dissociation of adsorbed CH$_{2}$N into adsorbed HCN and H on Ru(10$\bar{1}$5)
functional: RPBE//rev-vdW-DF2
remark: not checked against measurements
ΔE of reaction with adsorbates at infinite separation: -0.49 eV

reaction MoO(OH)Cl$_{2}$* + H* → MoOCl$_{2}$* + H$_{2}$O* on the Mo(321) surface
functional: RPBE//rev-vdW-DF2
remark: this method puts whole depositions too far uphill
ΔE of reaction with adsorbates at infinite separation: 1.15 eV